Calculations on SnGe2Si3N8 (C2/m) (+3.6% uniaxial strain along [100], other dimensions held) with PBEsol (remark: without LO-TO splitting) yield an ω_max(Γ) of 811 cm⁻¹.
With SevenNet-l3i5 (machine-learned potential), we obtain for a sheet of Sb2STe2 (in-plane strain: +0.75%, biaxial) (remark: without LO-TO splitting) an ω_max(Γ) of 237 cm⁻¹.
Calculations on tetragonal PbSn4Se5 (#139) with PET-OMAD-S (machine-learned potential) (remark: without LO-TO splitting) yield an ω_max(Γ) of 134 cm⁻¹.
Calculations on B1 scandium arsenide (biaxially strained by -2% in the (001) plane) with PBE (remark: without LO-TO splitting) yield an ω_max(Γ) of 263 cm⁻¹.